Simulation summary

When ordered Mg₀.₂₅Hg₀.₇₅Te (P4̄3m, cubic) is calculated with PBEsol, the cell volume per atom is 34.3 Å³ per atom. When Ti₂PtAl₃ (R3̄m, rhombohedral) is calculated with HSE06 (remark: without LO-TO splitting), the highest optical phonon frequency at Γ is 545 cm-1.